First-principles data

1. α-Al₂O₃ in R3̄c, vanadium incorporated on the aluminum sublattice, neutral defect with 2 unpaired electrons: GGA-PBEsol (remark: sensitive to a small gap between the defect's levels) V–O stretching force constant for the 3 nearest O neighbors 7.7 eV/Å², radial spring constant between vanadium and the 4th to 6th closest oxygen atoms 5.6 eV/Å²